| compound | symmetry | functional | density [g cm⁻³] | signed distance to the hull of all other phases (positive above) [meV/atom] | E_coh per atom [eV atom⁻¹] | total density of states (TDOS) at EF [per eV per atom] |
|---|---|---|---|---|---|---|
| CoTa3Se6 | P6322 | r²SCAN | 8.99 | 5 | 5.22 | 0.34 |